{"compound": "h-BN", "space_group": "P63/mmc", "system": "Mg on B's site next to interstitial H, at the measured lattice, charge -1, spin 1/2, about Cs symmetry, nucleus: B with 3 N at 1.48 to 1.51 Å, with the most spin", "method": "HSE06", "remark": "this charge is never the stable one; in a test radical the isotropic part was over 25% off the all-electron value", "isotropic hyperfine parameter a for ¹¹B [MHz]": 77.8, "A_dip(¹¹B) (A∥ = A_iso + 2A_dip) [MHz]": 26.2}